## La17Al4Ge9N33 in #216
r²SCAN results
effective mass of electrons: 1.10 m₀

## LaFe6Al6 in #71
r²SCAN results
11 component of the elastic stiffness tensor in Voigt notation: 260 GPa
12 component of the elastic stiffness tensor in Voigt notation: 38.0 GPa
13 component of the elastic stiffness tensor in Voigt notation: 73.9 GPa
22 component of the elastic stiffness tensor in Voigt notation: 257 GPa
23 component of the elastic stiffness tensor in Voigt notation: 9.1 GPa
33 component of the elastic stiffness tensor in Voigt notation: 251 GPa

## Zr2CuGe4 in #63
r²SCAN results
resistivity–mean free path product along the worst axis: 48.9 ×10⁻¹⁶ Ω m²

## Tl2NiF4 in #139
r2SCAN+U results
valence-band separation Ev1 − Ev2 within the VBM spin channel: 0.00 eV

## AgAs2Br in #156
r2SCAN + spin-orbit coupling results
valence-band spin splitting: 15 meV
conduction-electron spin splitting: 23 meV

## ordered Mg0.5Zn0.5SiO3 in #15
r²SCAN results
hole effective mass at 29° from the normal to the ab plane: 6.7 m₀
mh* (∥ b): 7.0 m₀
hole mass 6° off [10−1]: 12 m₀

## SrCa2WO6 in #148
r²SCAN results
principal component of the electric field gradient at the strontium site: 6.87 ×10²¹ V/m²
EFG asymmetry parameter η at the Sr site: 0.00
magnitude of CQ(Sr): 50.7 MHz
highest Sr NQR frequency: 8.45 MHz
principal component of the electric field gradient at the calcium site: 3.61 ×10²¹ V/m²
EFG asymmetry parameter η at the Ca site: 0.00

## HfSi2O6 in #15
r²SCAN results
44 component of the elastic stiffness tensor in Voigt notation: 47.2 GPa
55 component of the elastic stiffness tensor in Voigt notation: 54.5 GPa
66 component of the elastic stiffness tensor in Voigt notation: 93.5 GPa
15 component of the elastic stiffness tensor in Voigt notation: 2.9 GPa
25 component of the elastic stiffness tensor in Voigt notation: -5.3 GPa
35 component of the elastic stiffness tensor in Voigt notation: -15.8 GPa

## Zr2Ni9Ga in #123
r²SCAN results
ε2^inter(0.5 eV): 28
ε2^inter(0.75 eV): 26
ε2^inter(1 eV): 38
ε2^inter(1.25 eV): 46
ε2^inter(1.5 eV): 53
ε2^inter(2 eV): 33

## ZrPdIn5 in #123
r²SCAN results
lightness (L*): 81
a*: -2
b* value: 0.00
C*ab: 2

## YCu4P3 in #123
r²SCAN results
resistivity–mean free path product along the worst axis: 33.4 ×10⁻¹⁶ Ω m²

## CeRuH5 in #71
r²SCAN results
principal component of the electric field gradient at the ruthenium site: 23.2 ×10²¹ V/m²
EFG asymmetry parameter η at the Ru site: 0.15
magnitude of CQ(Ru): 258 MHz
highest Ru NQR frequency: 77.1 MHz

## Zr2ZnP in #38
r²SCAN results
lightness (L*): 72
a*: 5
b* value: 1
C*ab: 5

## CaPbI4 in C2/m
HSE results
computed direct band gap: 3.55 eV
computed SOC-corrected band gap: 2.68 eV
computed lowest direct energy gap with spin–orbit effects: 2.78 eV

## Sr2BiF8 in #71
r²SCAN results
absorption cross section per unit volume of a small sphere in water from 400 to 700 nm: 5.2 μm²/μm³
absorption cross section per unit volume of a small sphere in water from 700 to 1350 nm: 2.4 μm²/μm³

## AcFePuO6 in #149
r2SCAN+U results
⟨V_Bader⟩(Fe): 7.7 Å³
⟨V_Bader⟩(Ac): 22.9 Å³
⟨V_Bader⟩(Pu): 13.8 Å³
⟨V_Bader⟩(O): 15.3 Å³